First-principles data

Compound & Space group & System & Method & Remark & Result \\
\hline
amorphous HfO$_{2}$ capacitor with Ti$_{3}$AlC(001) electrodes & - & Al atom (bonded to 1 H at 1.78 Å, 1 O at 1.97 Å and 4 Ti at 2.74 to 2.88 Å; bonded to the added H; in the electrode's outer plane) at interstitial H (0.9 Å outside the electrode's outer plane) in a stack & LAK ΔSCF on r²SCAN geometries & atoms' shifts narrowly missed their lab check; one small model of the interface; the stack's own moments are left out; the frozen core made Al's shifts 12% off in test molecules & Al 2p XPS peak shift on the binding-energy scale, measured from the mean position inside the defect-free electrode 0.64 eV \\
reaction Ru(dmpd)2* + O* → Ru(CH3C(CH)CHC(CH2)CH3)(dmpd)* + OH* on Ru(10-15) precovered with 5.9 O per nm² & - & 1.69 nm² cell, dmpd: 2,4-dimethylpentadienyl & rev-vdW-DF2 & this method missed its lab check on clean surfaces' barriers; the layer rearranges into a higher form than its reference, and a lower one may exist; the search may have missed a lower arrangement of the layer; it binds differently on the clean surface; the clean surface's cell may differ in width & ΔE$_{TS}$ relative to the clean surface (gas-phase reference for both) 2.79 eV \\
W & #229 & S interstitial at a ⟨100⟩ edge dislocation, slip vector ⟨100⟩ on (011), line sense along ⟨011⟩, one defect per 8.9 Å of dislocation length & RPBE on PBEsol geometries & the same calculation in r2SCAN missed its lab check & defect–dislocation interaction energy, with attraction counted as positive 7.48 eV \\
single H-for-Si substitution 3.3 Å under the mixed Ni–Si termination of NiSi(010) & - & b < a < c setting, H off-centre in the vacancy, vacancy formation included & rev-vdW-DF2 & this method missed its lab check on pure metals & H-for-Si substitution energy vs. ½ H$_{2}$(g) and bulk Si 1.64 eV; solute segregation energy (zero at the corresponding site 5.0 Å deep, negative where this site is more stable) 0.07 eV \\
TaC & #225 & V_C–He complex, 3 Ta and 3 C around the helium atom & RPBE on rescaled r²SCAN geometries & not checked against measurements & interstitial He–vacancy binding energy without zero-point correction (positive = attractive) 2.06 eV; E$_{b}$(He–vacancy) for interstitial He (positive = bound, incl. r²SCAN ZPE) 2.11 eV \\
OH-terminated amorphous HfO$_{2}$ (6.7 OH nm⁻²) & - & C atom (in C2H6ClSi; bonded to 3 H and Si; one of 2 alike) of reacted SiMe2Cl2 (split into C2H6ClSi (on O) and Cl (on Hf)), θ = 0.84 nm⁻² & PBEsol ΔSCF on r²SCAN+rVV10 geometries & its lab check passed, but had no case like this; one small patch, and a learned potential made the glass; other products may be lower & E$_{B}$(C 1s) (adsorbate-free surface E$_{vac}$ = 0, calibrated to one experimental line) 288.81 eV \\
a-SiCN:H with 21 at.% H (modeled as Si$_{46}$N$_{32}$C$_{26}$H$_{28}$) & - & one Ar atom, at one cell's bottleneck, in a ring of 10 Si, 6 C and 4 N atoms, centred 1.69 Å from the nearest atom of the undisturbed glass, closest contact Ar to H 2.24 Å & r²SCAN+rVV10 & the glass is a bond-switching model & length of the jump through the saddle point 4.8 Å; greatest start-to-end displacement of an atom of the glass matrix in the activated hop 0.2 Å; diffusion barrier of that individual hop from its less stable site, with coarser settings 0.75 eV; energy barrier for that single jump from its lower-energy side at coarser settings 0.85 eV \\
amorphous GaZnO_x (Ga/Zn = 1/2) & - & Zn atom (bonded to 3 O; to 4 O without the defect; 1.86 Å from the defect) at an O vacancy (charge 0; the missing O was bonded to 1 Ga and 3 Zn; nearest metals Zn at 1.7 Å, Zn at 1.8 Å, Zn at 1.9 Å, Ga at 3.0 Å and Zn at 3.2 Å) & LAK on r²SCAN geometries & such values missed their lab check; a learned potential made the glass; includes a lasting rearrangement of the glass & ⁶⁷Zn quadrupole coupling constant (C_Q) 12.6 MHz \\
AlN(0001) slab with F at three per four uppermost Al atoms, after 4.0 N per nm² were each swapped for 3 F & - & reaction N(surface) + 3/2 F2(g) → 3 F(surface) + 1/2 N2(g), lateral cell area of 1.00 nm² & HSE06//r²SCAN+rVV10 & not checked against measurements; a rebuilt layer, which a real surface needn't reach; the polar slab has an unscreened field & mean differential reaction energy over the range from zero to this coverage -11.68 eV \\
clean AlN (10$\bar{1}$0) facet & - & neutral S atom on N's site, 1.23 nm² slab cell & r²SCAN+rVV10 & the reference's carrier lies at the surface, so it depends on that one's depth & Bader charge of the S atom in the top atomic layer -1.66 e; Bader charge of S in the second atomic layer -1.74 e; Bader partial charge on sulfur in the 3rd atomic layer -1.75 e; Bader charge of S in layer 4 -1.75 e; Bader charge of S in the sixth atomic layer -1.75 e \\
Si$_{0.5}$Ge$_{0.5}$(100) p(2×2) buckled-dimer surface with 6.5 Cl atoms nm⁻² adsorbed on the initially clean surface & - & lateral cell area of 1.23 nm² & r²SCAN+rVV10 & one random arrangement of the alloy & number of back bonds broken in the simulation cell 0 \\
amorphous In-Zn oxide (In:Zn = 1:1) & - & In atom (bonded to 6 O at 2.11 to 2.40 Å), defect-free, quenched sample 5 & r²SCAN with semicore states & such values missed their lab check, which had only other elements; a learned potential made the glass & ¹¹⁵In NQCC (C_Q) -216 MHz \\
reaction Ni(CH2CHCH2)(Cp)* → Ni(CH2CHCH)(Cp)* + H* on Ni-terminated δ-Ni2Si(100) (axes b < a < c) precovered with 3.8 Cl per nm² & - & simulation cell of 1.05 nm² in the surface plane & RPBE//rev-vdW-DF2 & the barrier may be too high, as the path starts above the reactants' lowest state; the layer rearranges into a higher form than its reference, and a lower one may exist & E$_{TS}$ relative to the gas-phase reactant 0.50 eV \\
CoCl$_{2}$* dissociation to CoCl* and Cl* on the Al/Co-terminated CoAl(110) surface at a preadsorbed C$_{2}$H$_{5}$ coverage of 5.5 nm⁻² & - & simulation cell of 0.91 nm² in the surface plane & rev-vdW-DF2 & the saddle has no imaginary mode on a rigid slab; the layer rearranges into a higher form than its reference, and a lower one may exist; the search may have missed a lower arrangement of the layer & cobalt-chlorine distance in the activated complex (bond being broken) 2.71 Å; transition-state net Bader charge of the adsorbate -1.42 e; ΔE$_{ZPE}$‡ for the forward reaction -0.01 eV \\
Ti & #194 & freestanding 0.67 nm (10$\bar{1}$1) film, 6 atomic planes, top and bottom Ti-terminated and truncated 0.37 Å above the next plane, [1$\bar{2}$10] transport at 300 K & PBEsol on rescaled r²SCAN geometries & not checked against measurements; functionals differ widely on its moments & G$_{ball}$/W (ΔE$_{F}$ = -0.2 eV) 4.75 G₀/nm; G$_{ball}$/W (ΔE$_{F}$ = -0.1 eV) 3.99 G₀/nm; G$_{ball}$/W (ΔE$_{F}$ = +0.1 eV) 5.03 G₀/nm; G$_{ball}$/W (ΔE$_{F}$ = +0.2 eV) 5.90 G₀/nm \\
H$_{3}$O⁺-assisted cleavage of the Si–N bond by HF in water for the Si(NH$_{2}$)$_{3}$-N(CH$_{3}$)SiH$_{3}$ cluster model of SiCN & - & 1 M pre-complexed etchant, +3 explicit H2O, associative route & ωB97M-V/SMD//B3LYP-D4 & this method missed its lab check; in ωB97M-V/SMD it lies below a neighboring minimum, so is no barrier from that side & Gibbs energy of the hydrogen-transfer transition state TS5 referenced to infinitely separated reactants at 25 °C -124.4 kJ/mol \\
gaseous SbH(NHMe)2 & - & name: hydridobis(methylamido)antimony & binary-encounter-Bethe (BEB) theory on G0W0 levels//ωB97X-D3(BJ) & not checked against measurements & electron kinetic energy at the ionisation cross-section peak (E$_{peak}$) 68 eV \\
bixbyite In$_{2}$O$_{3}$ & - & Au at the In position (Au$_\text{In}$), In site type: 6 × O at mean 2.19 Å, spin polarization 1 μB at q = +1 and 0 μB at q = 0, metastable minimum used for q = +1 & r2SCAN & one charge is never the lowest (negative U); such barriers missed their lab check, and real ones can be far lower & Marcus barrier for conduction-band electron capture by the +1 charge state 0.01 eV \\
SiC & #186 & hexagonal wurtzite, shear plane (10$\bar{1}$0), shear direction [$\bar{1}$2$\bar{1}$0], cell otherwise free to deform & r2SCAN & - & relative change in shear-plane spacing at 21% shear strain 2.8 %; relative change in shear-plane spacing at 24.5% shear strain 3.4 %; relative change in shear-plane spacing at 28% shear strain 4.1 %; relative change in shear-plane spacing at 31.5% shear strain 4.6 %; relative change in shear-plane spacing at 35% shear strain 5.0 % \\
α-Al$_{2}$O$_{3}$ & - & Ni at the Al position (Ni$_\text{Al}$), μ$_{tot}$(q = -1) = 2 μB, μ$_{tot}$(q = -2) = 1 μB & HISS & this method missed its lab check & (-/2-) CTL above the VBM 7.63 eV; (-/2-) CTL below the CBM 1.81 eV \\
diamond cubic Si & Fd-3m & C on Si's site next to interstitial F, net spin 0 μB at charge +1 and 1 μB at charge 0 & HISS & one charge is never the lowest (negative U); from an extrapolated curve; such barriers missed their lab check, and real ones can be far lower & classical activation energy for electron capture at charge +1, from the CC diagram 0.00 eV \\
antipolar orthorhombic (Pbca) HfO$_{2}$ doped with 6.25 cat.% Gd, charge-compensated by oxygen vacancies on 1.56% of the O sites & - & epitaxially strained to the (001) plane of the polar phase at 0% biaxial strain, in its own lowest-energy orientation, single Hf$_{30}$Gd$_{2}$O$_{63}$ SQS & r²SCAN+rVV10 & not checked against measurements & smallest of the three pseudocubic lattice parameters 5.036 Å; intermediate-length cell edge in the pseudocubic setting 5.068 Å; longest pseudocubic axis 5.251 Å \\
SiMe3(NMe2) adsorbed on α-cristobalite SiO2(101) with 4.9 NH2 per nm² & - & coverage 0.61 per nm², intact & r²SCAN+rVV10 & the surface is metastable, as it has a lower form & closest H···N hydrogen-bonding contact, surface N-H as donor 2.04 Å \\
wurtzite GaN & - & Al–N complex (Al$_\text{Ga}$–N$_\text{i}$), charge +2, C1 symmetry, local vibrational mode: the 3rd highest of 8 & r2SCAN & may lie within the host's longitudinal optical band & harmonic vibrational frequency 774 cm^-1; harmonic frequency calculated in the 72-atom host supercell with one k-point 783 cm^-1 \\